DFT results

| Compound | System | Functional | Remark | Solute segregation energy at the fracture surface, lowest-energy site of both surfaces, relative to a substitutional site in bulk Cu (negative means attraction to the surface) [eV] |
|---|---|---|---|---|
| Se solute at the Σ9(221)[11̄0] STGB in fcc Cu | solute concentration at the boundary of 1 atom/0.77 nm² | r2SCAN | not checked against measurements | -2.70 |